Computed values

Formula; System; Method; Remark; Minimum removal energy over the sites sampled, any ligands coming from the surface [eV]
AlN(10-10), with one F on each top Al and one H on each top N, after replacing 3.2 N per nm² by 3 F each; removal of one surface atom as AlF3(g), periodic surface cell, 0.93 nm² in area; RPBE//r2SCAN+rVV10; "not checked against measurements; a rebuilt layer, which a real surface needn't reach; an upper bound"; 0.85
initially unpassivated, dimerized germanium (100) in the buckled p(2×2) structure, after adsorbing 1.6 nitrogen atoms per nm²; removal of one surface atom as Ge(g), periodic surface cell, 1.28 nm² in area; rev-vdW-DF2//r2SCAN+rVV10; "not checked against measurements; a rebuilt layer, which a real surface needn't reach; an upper bound"; 4.32
initially clean Cu(100) after adsorption of 3.9 I atoms per nm²; removal of one surface atom as Cu(g), periodic surface cell, 1.01 nm² in area; RPBE//r2SCAN+rVV10; "not checked against measurements; an upper bound"; 3.31
initially clean NiAl(110) after adsorption of 13.0 O atoms per nm²; removal of one surface atom as NiO(g), periodic surface cell, 0.92 nm² in area; rev-vdW-DF2//r2SCAN+rVV10; "not checked against measurements; a rebuilt layer, which a real surface needn't reach; an upper bound; r2SCAN+rVV10's magnetism here may be an artefact"; 7.00
initially clean Al(110) after adsorption of 13.3 F atoms per nm²; removal of one surface atom as AlF(g), periodic surface cell, 0.90 nm² in area; rev-vdW-DF2//r2SCAN+rVV10; "not checked against measurements; a rebuilt layer, which a real surface needn't reach; an upper bound"; 2.44
reorganized amorphous SiO2 surface with free OH sites after HF adsorption to a coverage of 5.5 nm⁻²; removal of one surface atom as H2O(g), periodic surface cell, 1.45 nm² in area; RPBE//r2SCAN+rVV10; "not checked against measurements; a rebuilt layer, which a real surface needn't reach; an upper bound; one patch of a glass that a learned potential made"; -0.11
initially bare amorphous Al2O3 surface after substitution of 2 Cl for each of 2.7 O atoms per nm²; removal of one surface atom as AlCl3(g), periodic surface cell, 1.11 nm² in area; RPBE//r2SCAN+rVV10; "not checked against measurements; a rebuilt layer, which a real surface needn't reach; an upper bound; one patch of a glass that a learned potential made"; 2.82
initially bare Ru(0001), after adsorbing 7.9 F per nm²; removal of one surface atom as RuF4(g), 0.76 nm² cell; rev-vdW-DF2//r2SCAN+rVV10; "not checked against measurements; an upper bound"; 6.81